Simulation summary

With r²SCAN+rVV10 on r²SCAN geometries, we obtain for one impact of a neutral 50 eV Ar atom on β-Si3N4(0001) with 6.0 NH2 and 6.0 NH per nm², after 4.0 exchanges per nm² of NH2 for F (incident along the normal, on a line that passes 1.43 Å from F 0.2 Å below the top and 1.64 Å from H 0.8 Å below the top, slab at 0 K, at the moment of the greatest force on the projectile) (remark: not checked against measurements; one trajectory, not a mean) a potential energy with respect to the substrate at rest and the projectile at infinite separation of 20.41 eV.

With RPBE on r²SCAN geometries, we obtain for one impact of a neutral 75 eV Ar atom on HfO2(-111) (monoclinic, fluorinated, 18.3 F/nm²) (normal incidence, aimed 0.1 Å from the highest atom (F), path passing 0.08 Å from F 1.8 Å above the top and 0.69 Å from Hf at the top, slab at 0 K, at peak force on the projectile) (remark: not checked against measurements; one trajectory, not a mean) a potential energy with respect to the substrate at rest and the projectile at infinite separation of 32.91 eV.

With RPBE on r²SCAN geometries, we obtain for one impact of a neutral 25 eV Ar atom on α-quartz SiO2(0001) with 9.7 geminal silanols per nm², after adding 5.6 HCl per nm² (incident along the normal, on a line that passes 1.41 Å from Cl 2.6 Å above the top and 1.92 Å from H 2.7 Å above the top, slab at 0 K, at the moment of the greatest force on the projectile) (remark: not checked against measurements; one trajectory, not a mean) a potential energy with respect to the substrate at rest and the projectile at infinite separation of 5.89 eV.

With RPBE on r²SCAN geometries, we obtain for one impact of a neutral 50 eV Ar atom on (100)-oriented Si slab with a 2×1 reconstruction and every dimer atom singly terminated by F (impinging normally, impact parameters 1.28 Å (F, 1.5 Å above the top) and 1.26 Å (Si, at the top), slab 0 K, at the peak-force instant for the projectile) (remark: not checked against measurements; one trajectory, not a mean) a potential energy with respect to the substrate at rest and the projectile at infinite separation of 19.91 eV.